Computed values

SnAgLa2 (P21/m, No. 11) by r²SCAN -> volume 30.9 Å3/atom
GdRbP4O12 (P21/c, No. 14) by r²SCAN -> bulk modulus B0 61 GPa